AlSiCN [P3m1, #156], under uniaxial strain of -1.6% in the [11-20] direction / PBEsol / cell volume per atom 10.3 Å3/atom
V2Co2SiGe [P-4m2, #115] / LDA / calculated bandgap 0.56 eV